- monoclinic TiGe2 in P2_1/m: WC (remark: doubtful: the average over energy may be far from the value at the Fermi level itself, and can even change the other way) density of states N(E) averaged over approximately EF ± 0.4 eV 0.408 states/eV per atom
- hexagonal Ta6NiGe2 in P-62m: OFR2 (remark: doubtful: the average over energy may be far from the value at the Fermi level itself, and can even change the other way) density of states N(E) averaged over approximately EF ± 0.4 eV 0.577 states/eV per atom
- tetragonal Hf2ZrNbN4 in P4/mmm, neutral N vacancy (V(N)) (next to 4 Hf and 2 Zr), 32-atom cell: DFT (r2SCAN) density of states N(E) averaged over approximately EF ± 0.4 eV 0.375 states/eV per atom
- tetragonal Ba2Zn3Ga4Sn in P-4m2: r2SCAN+SOC density of states N(E) averaged over approximately EF ± 0.4 eV 0.339 states/eV per atom
- tetragonal TiNbMnRu in P4mm, vanadium-on-Mn substitution, 1 in 8: DFT (r2SCAN) density of states N(E) averaged over approximately EF ± 0.4 eV 0.435 states/eV per atom
- V4C3 in Cmmm, neutral H interstitial, 28-atom cell: rev-vdW-DF2 density of states N(E) averaged over approximately EF ± 0.4 eV 0.583 states/eV per atom
- cubic MnFeAs in F-43m: r2SCAN+rVV10 (remark: doubtful) density of states N(E) averaged over approximately EF ± 0.4 eV 0.712 states/eV per atom, spin polarization near the Fermi level 89.29 %, maximum spin magnetic moment on a single atom 3.475 μB [measured: MnFeAs (Cu2Sb type, P4/nmm): ordered moment = 3.6 μB (for Mn, M(II) site, mainly Mn)]
- tetragonal La2Ni4AuSb3 in P-4m2, Hg-on-Au substitution (Hg(Au)), 1 in 4: hybrid DFT (HSE06) density of states N(E) averaged over approximately EF ± 0.4 eV 0.354 states/eV per atom
- Ca3Au2AgIn3 in P31m: OFR2 density of states N(E) averaged over approximately EF ± 0.4 eV 0.516 states/eV per atom
- cubic TiIrAl3 in Pm-3m: OFR2 density of states N(E) averaged over approximately EF ± 0.4 eV 0.684 states/eV per atom, spin polarization near the Fermi level 42.79 %, maximum spin magnetic moment on a single atom 0.798 μB
- Sn2GeSi11 in P1, In substituting for Sn (next to 2 Si and 2 Sn), 1 in 4: DFT (r2SCAN) density of states N(E) averaged over approximately EF ± 0.4 eV 0.050 states/eV per atom
- B20 PtAl, Mg-on-Al substitution (Mg(Al)), 25% Mg: SCAN+rVV10 density of states N(E) averaged over approximately EF ± 0.4 eV 0.356 states/eV per atom
- trigonal NbWSi2C4 in P3m1, neutral Si vacancy (V(Si)) (site 1 of 2), 32-atom cell: r2SCAN+SOC density of states N(E) averaged over approximately EF ± 0.4 eV 0.386 states/eV per atom
- Pt in Fm-3m: OFR2 density of states N(E) averaged over approximately EF ± 0.4 eV 1.532 states/eV per atom
- tetragonal YV2Pd9 in P4/mmm: OFR2 density of states N(E) averaged over approximately EF ± 0.4 eV 0.694 states/eV per atom, spin polarization near the Fermi level 54.44 %, maximum spin magnetic moment on a single atom 1.148 μB
- orthorhombic Mo5RuIrAl in Pmm2, neutral Mo-on-Ru antisite (Mo(Ru)), 32-atom cell: DFT (PBEsol) density of states N(E) averaged over approximately EF ± 0.4 eV 0.654 states/eV per atom
- trigonal Ni6BSi2 in P31m: r2SCAN+SOC density of states N(E) averaged over approximately EF ± 0.4 eV 0.463 states/eV per atom
- L21 NbRu2Al, As-on-Al substitution (As(Al)), 1 in 8: DFT (PBEsol) density of states N(E) averaged over approximately EF ± 0.4 eV 0.505 states/eV per atom
- tetragonal Si5C in P-4m2, S-on-C substitution (S(C)), 1 in 8: DFT (PBEsol) density of states N(E) averaged over approximately EF ± 0.4 eV 0.138 states/eV per atom
- CoAgCu4 in P4mm: OFR2 density of states N(E) averaged over approximately EF ± 0.4 eV 0.539 states/eV per atom, spin polarization near the Fermi level -43.30 %, maximum spin magnetic moment on a single atom 1.678 μB
- trigonal Nb2MoAl3N6 in P3m1, neutral N vacancy (V(N)) (next to 1 Mo and 3 Nb), 48-atom cell: DFT (r2SCAN) (remark: doubtful: the cells may differ in a second way, such as a distortion that only some of them made, so their differences needn't come from the stated change) density of states N(E) averaged over approximately EF ± 0.4 eV 0.293 states/eV per atom
- trigonal TiSnTaSe6 in P3m1: rVV10 density of states N(E) averaged over approximately EF ± 0.4 eV 0.395 states/eV per atom
- tetragonal Ta4NbW5 in P4/mmm, Hf-on-Nb substitution (Hf(Nb)), 1 in 4: DFT (r2SCAN) density of states N(E) averaged over approximately EF ± 0.4 eV 0.771 states/eV per atom
- Hf2WAl3 in R-3m: r2SCAN+D3(BJ) density of states N(E) averaged over approximately EF ± 0.4 eV 0.549 states/eV per atom